With r2SCAN shifted to the HSE06 gap, we obtain for Lu2Pd2O7 (space group Fd-3m, #227) a long-wavelength refractive index of 2.64, an ε_∞ of 6.95, a RI at 589 nm of 2.85, a V_d of 9.1, a direct absorption onset at α = 1 μm⁻¹ of 3.16 eV and a theoretical absorption edge offset above E_g of 0.35 eV.
Calculations on Ba2PaO3N (space group Immm) with r2SCAN shifted to the HSE06 gap yield a long-wavelength refractive index of 2.11, an ε_∞ of 4.45, a RI at 589 nm of 2.17, a long-wavelength birefringence of 0.162, a birefringence Δn at 589 nm of 0.186 and a V_d of 24.
Calculations on NaBiMn2Cl8 (space group P2/m, #10) with r2SCAN+U+rVV10 shifted to the HSE06 gap yield a long-wavelength refractive index of 1.95, an ε_∞ of 3.78, a RI at 589 nm of 2.01, a long-wavelength birefringence of 0.029, a birefringence Δn at 589 nm of 0.030 and a V_d of 20.
Calculations on K2Tl3InBr6 (space group C2/m, #12) with r2SCAN+rVV10 shifted to the HSE06 gap yield a long-wavelength refractive index of 2.04, an ε_∞ of 4.17, a RI at 589 nm of 2.16, a long-wavelength birefringence of 0.009, a birefringence Δn at 589 nm of 0.018 and a V_d of 10.
With r2SCAN shifted to the HSE06 gap, we obtain for K7(P6O18)(NO3)·H2O (space group P1, #1) a long-wavelength refractive index of 1.51, an ε_∞ of 2.29, a RI at 589 nm of 1.52, a long-wavelength birefringence of 0.053, a birefringence Δn at 589 nm of 0.056 and a V_d of 77.
With r2SCAN shifted to the HSE06 gap, we obtain for Rb3RuO5 (space group P3_121, #152) a long-wavelength refractive index of 2.04, an ε_∞ of 4.16, a RI at 589 nm of 1.88, a long-wavelength birefringence of 0.056, a birefringence Δn at 589 nm of 0.126 and a direct absorption onset at α = 1 μm⁻¹ of 1.68 eV.
Calculations on Na3Mn2PuO6 (space group C2/m, #12) with r2SCAN+U shifted to the HSE06 gap yield a long-wavelength refractive index of 2.02, an ε_∞ of 4.08, a RI at 589 nm of 1.80, a long-wavelength birefringence of 0.249, a birefringence Δn at 589 nm of 0.444 and a direct absorption onset at α = 1 μm⁻¹ of 1.95 eV.
With r2SCAN+rVV10 shifted to the HSE06 gap, we obtain for Na3Tm2BiSe6 (space group C2/m, #12) a long-wavelength refractive index of 2.58, an ε_∞ of 6.66, a RI at 589 nm of 2.79, a long-wavelength birefringence of 0.166, a birefringence Δn at 589 nm of 0.222 and a V_d of 9.5.